Formula & Symmetry & Functional & Basal-plane ρλ [10⁻¹⁶ Ω m²] & ρλ product along [001] [10⁻¹⁶ Ω m²] \\
\hline
CuNi2Mo & No. 187 & PBE & 6.878 & 13.32 \\
Ir2RhTa & No. 123 & PBEsol & 11.16 & 12.97 \\